Ti2In (I4/mmm, tetragonal) was studied in DFT (r2SCAN), where its resistivity times mean free path along worst axis equals 41.1 ×10⁻¹⁶ Ω m².
Within DFT (r2SCAN), Ca2LaZn4 (Immm, orthorhombic) is found to have a nearest neighbours (Zn–Zn) of 2.56 Å, a nearest neighbours (Ca–Zn) of 3.08 Å and a nearest neighbours (La–Zn) of 3.27 Å.
Within r²SCAN+U, LaTiO3 (R-3c, rhombohedral) is found to have an energy above hull of 11 meV/atom and a density of 6.23 g/cm³.
Within DFT (r2SCAN), La8GaAl2 (C2/m, monoclinic) is found to have a states at the Fermi level per eV per atom of its element (La 5d) of 0.97, a states at the Fermi level per eV per atom of its element (La 4f) of 0.10, a states at the Fermi level per eV per atom of its element (Ga 4s) of 0.028, a states at the Fermi level per eV per atom of its element (Ga 4p) of 0.32 and a states at the Fermi level per eV per atom of its element (Al 3p) of 0.26.
Within DFT (r2SCAN), MgAu4Al (C2/m, monoclinic) is found to have an absorption of a small sphere in water (400 to 700 nm) of 21 μm²/μm³ and an absorption of a small sphere in water (700 to 1350 nm) of 2.6 μm²/μm³.
Within DFT (r2SCAN), Ni14CuIn (Amm2, orthorhombic) is found to have a mean Bader basin volume (Ni) of 11.0 Å³, a mean Bader basin volume (Cu) of 10.9 Å³ and a mean Bader basin volume (In) of 13.3 Å³.
HfFe4In (F-43m, cubic) was studied in DFT (r2SCAN), where its mean Bader basin volume (Hf) equals 14.2 Å³, its mean Bader basin volume (Fe) equals 13.7 Å³ and its mean Bader basin volume (In) equals 17.9 Å³.
Rb2AmTa2O7 (I4/mmm, tetragonal) was studied in DFT (r2SCAN), where its electrons per atom (filled shells, Rb 4p) equals 5.9, its band centre from the Fermi level (filled shells, Rb 4p) equals -12.46 eV, its electrons per atom (filled shells, Am 6d) equals 0.8, its band centre from the Fermi level (filled shells, Am 6d) equals -5.87 eV, its electrons per atom (filled shells, Am 5f) equals 6.8 and its band centre from the Fermi level (filled shells, Am 5f) equals -0.27 eV.